First-principles data

When the indium tin oxide In2SnO5 (Cmcm) is calculated with HSE06 hybrid DFT, the calculated least direct gap is 3.09 eV, the calculated band gap with spin-orbit coupling is 2.98 eV, the density is 6.32 g/cm³ and the energy above competing phases is 42 meV/atom.

When CrGaTeO6 (P4_2nm) is calculated with HSE06 hybrid DFT, the calculated least direct gap is 3.49 eV.